Computed values

HSE06+D3 gives GaSBr (Pmn2$_{1}$, No. 31) a calculated smallest direct gap of 3.432 eV.
optB88-vdW gives Nb$_{4}$W$_{2}$C$_{5}$Si (P3m1, No. 156) a density of states within about 0.4 eV of the Fermi level of 0.546 states/eV per atom.